Computed values

| Formula | Case | Method | Remark | Energy relative to 0.75 perovskite SrTiO3 + 0.25 perovskite SrHfO3 [meV per formula unit] |
|---|---|---|---|---|
| a (111) superlattice of perovskite SrTiO3 and SrHfO3 | 3 and 1 cation planes in turn, stress-free | GGA-PBEsol | not checked against measurements | 56.2 |